EuGa₄ in I4/mmm, No. 139, +1.5% (001) biaxial strain by PET-OMat-S (machine-learned potential) -> strain energy 2.526 meV/atom, avg. in-plane stress (+ = tension) 1.195 GPa
Li2TaNbO6 in R3, +1.5% biaxial strain in the (11-20) plane, other dimensions held by DFT (PBE) -> strain energy 3.610 meV/atom, avg. in-plane stress (+ = tension) 3.873 GPa
LaO₄RbTi in I4mm, No. 107, -2.4% (100) biaxial strain, out-of-plane dimension fixed by CHGNet 0.3.0 (machine-learned potential) -> strain energy 8.334 meV/atom, avg. in-plane stress (+ = tension) -3.366 GPa
Cu₂NiSn in Amm2, No. 38, +2% (001) biaxial strain, out-of-plane dimension fixed by PET-OMat-S (machine-learned potential) -> strain energy 9.271 meV/atom, avg. in-plane stress (+ = tension) 5.050 GPa